Simulation summary

| crystal | space group | theory | density of electronic states at ε<sub>F</sub> [per eV per atom] |
|---|---|---|---|
| Sb<sub>2</sub>AsTe | R-3m | r2SCAN+rVV10 | 0.63 |